We ran PBE on Pb2BiTaO6 in P4/mmm, tetragonal and found that its cell parameter a is 4.270 Å, its c-axis lattice parameter is 8.590 Å, its calculated density is 9.545 g/cc, its mean nearest-neighbor separation is 2.243 Å, its minimum first-shell coordination distance d_min of O is 1.940 Å and its d_max from O to its first coordination shell is 2.135 Å.
When Bi2O3 in P-3m1, trigonal (external pressure of 3 GPa) is calculated with PBE, the cell parameter a is 3.864 Å, the c-axis lattice parameter is 5.958 Å, the calculated density is 10.04 g/cc, the mean nearest-neighbor separation is 2.389 Å, the minimum first-shell coordination distance d_min of Bi is 2.322 Å and the d_max from Bi to its first coordination shell is 2.353 Å. Experiment gives Bi2O3 (α (bismite), P21/c) at ambient pressure a density of 9.37 g/cm³ (calculated from unit cell, X-ray density).
We ran rev-vdW-DF2 on CoCuO4 in Amm2, orthorhombic and found that its cell parameter a is 3.847 Å, its unit-cell edge length b is 2.831 Å, its c-axis lattice parameter is 10.05 Å, its calculated density is 5.659 g/cc and its mean nearest-neighbor separation is 1.889 Å.
We ran PBE on PdNi3Si2 in P-3m1, trigonal (external pressure of 3 GPa) and found that its cell parameter a is 3.937 Å, its c-axis lattice parameter is 5.254 Å, its calculated density is 7.973 g/cc and its mean nearest-neighbor separation is 2.381 Å.
We ran PBE on ordered Hf0.2Zr0.8N in I4/m, tetragonal and found that its cell parameter a is 7.248 Å, its c-axis lattice parameter is 4.586 Å, its calculated density is 8.456 g/cc, its mean nearest-neighbor separation is 2.270 Å, its minimum first-shell coordination distance d_min of N is 2.251 Å and its d_max from N to its first coordination shell is 2.322 Å.
We ran PBE on SrLuAl4Ge4 in P2/m (+1.6% biaxial strain in the (001) plane) and found that its cell parameter a is 7.032 Å, its unit-cell edge length b is 4.332 Å, its c-axis lattice parameter is 7.365 Å, its calculated density is 4.893 g/cc, its mean nearest-neighbor separation is 2.663 Å and its minimum first-shell coordination distance d_min of Al is 2.544 Å.
We ran PBEsol on Zr4C3N in Pm-3m, cubic and found that its cell parameter a is 4.641 Å, its calculated density is 6.894 g/cc and its mean nearest-neighbor separation is 2.320 Å.
We ran PBE+D3(BJ) on As2OTe2 in P4/nmm, tetragonal (external pressure of 6 GPa) and found that its cell parameter a is 3.802 Å, its c-axis lattice parameter is 13.95 Å, its calculated density is 6.934 g/cc, its mean nearest-neighbor separation is 2.450 Å, its minimum first-shell coordination distance d_min of O is 2.189 Å and its d_max from O to its first coordination shell is 2.189 Å.